Computed values

Q: What does HISS give for ZnAlAsS (R3m)?
A: The calculated band-gap energy is 2.63 eV.

Q: What does HSE03 give for the (110) surface of HfNiGe (F-43m) (8.2 Å film)?
A: The ionization energy is 4.03 eV.

Task: estimate the MN15 result for W substituting for Zn in ZnTe (F-43m) (1 in 16).
Answer: calculated highest occupied to lowest unoccupied eigenvalue gap 2.334 eV

Task: estimate the HSE06 hybrid DFT result for a (100) film of Rb2CdF2Cl2 (about 9 Å thick (on the ordered crystal's own axes), with Zn for the outermost Cd).
Answer: ionization energy 7.11 eV

Q: What does r2SCAN meta-GGA give for Na2SeS (P6_3mc)?
A: The calculated band-gap energy is 1.14 eV.

Task: estimate the r2SCAN+D3(BJ)-ATM+SOC result for the (11-20) face of titanium gallium aluminum nitride Ti4GaAlN2 (P-6m2) (7.4 Å film).
Answer: calculated band-gap energy 0.00 eV

Task: estimate the r2SCAN+D4 result for the (010) CsRbHOCl surface (Cm) (6.5 Å film).
Answer: surface energy σ 0.35 J/m2

Q: What does r2SCAN+D3(BJ) give for VSe2N3Cl2 (P-1)?
A: The ΔE_f is -0.22 eV per atom.

Q: What does r2SCAN meta-GGA give for the calcium platinum palladium boride Ca3Pt6PdB2 (C2/m)?
A: The lattice parameter a is 9.518 Å, the length of lattice vector b is 5.492 Å and the cell length c is 8.217 Å.

Q: What does DFT (PBEsol) give for a neutral Ni vacancy (site 2 of 5) in MnNi14Sn (P4/mmm) (32-atom cell)?
A: The average outward breathing displacement of the defect's nearest neighbours is -0.021 Å and the largest host-atom relaxation distance is 0.042 Å.

Task: estimate the DFT (PBEsol) result for the (100) CeCoGeH surface (P4/nmm) (9.9 Å film).
Answer: N(E) within ~0.2 eV of E_F 2.011 states/eV per atom

Task: estimate the r2SCAN meta-GGA result for the (100) face of Au2Zn3 intermetallic (Fdd2) (4.6 Å film).
Answer: N(E) within ~0.2 eV of E_F 0.359 states/eV per atom

Task: estimate the r2SCAN-L result for a niobium substitutional on hafnium in manganese hafnium fluoride MnHfF6 (Fm-3m) (1 in 4) (remark: doubtful: it includes the strain energy of another functional's geometry).
Answer: substitution energy E_sub 4.49 eV

Task: estimate the HSE06 hybrid DFT result for the (100) face of hafnium nitride Hf5N4 (I4/m) (10.6 Å film).
Answer: calculated band-gap energy 0.00 eV

Q: What does r2SCAN meta-GGA give for a neutral interstitial helium atom in palladium copper gallium arsenide Pd4CuGaAs (P4/mmm) (28-atom cell)?
A: The N(E) within ~0.4 eV of E_F is 0.389 states/eV per atom.

Q: What does MACE-MPA-0 (machine-learned potential) give for a hafnium substitutional on yttrium in MgYSc4 intermetallic (P4/mmm) (1 in 4)?
A: The substitution energy E_sub is 0.26 eV.

Q: What does PBEsol+DMFT give for Ta2Nb4Al7 (R-3m)?
A: The maximum dynamically screened moment of a d shell in the paramagnetic state is 0.134 μB, the largest instantaneous d-shell magnetic moment is 1.751 μB and the m*/m_band is 1.080.

Task: estimate the vdW-DF3-opt1 result for NiAgCu2Al6 intermetallic (P3m1).
Answer: calculated band-gap energy 0.00 eV

Task: estimate the HSE12s result for a neutral silicon vacancy (6-fold site) in nickel silicide Ni2Si3 (P6_3/mmc) (40-atom cell).
Answer: N(E) within ~0.4 eV of E_F 0.267 states/eV per atom

Task: estimate the r2SCAN+SOC result for Zn substituting for Hf in HfSi2 (C2/c) (1 in 10).
Answer: N(E) within ~0.4 eV of E_F 0.211 states/eV per atom

Task: estimate the mBEEF result for Zr5Sb3P (P6_3/mcm).
Answer: N(E) within ~0.4 eV of E_F 0.547 states/eV per atom

Q: What does r2SCAN meta-GGA give for a neutral indium vacancy in magnesium indium vanadium oxide Mg2InVO6 (R3) (40-atom cell, from the pure elements)?
A: The ΔE_f is 7.26 eV.

Task: estimate the r2SCAN meta-GGA result for Al substituting for Si in Ti3SiN2 (P63/mmc) (1 in 8).
Answer: N(E) within ~0.4 eV of E_F 0.361 states/eV per atom

Task: estimate the DFT-LDA result for a sheet of hafnium zirconium sulfide HfZr3S8 (R-3m) (1 layer).
Answer: cleavage energy 0.25 J/m2